First-principles data

## ScBi2S4Cl (space group C2/m)
PET-OMat-S (machine-learned potential) results
K0: 30 GPa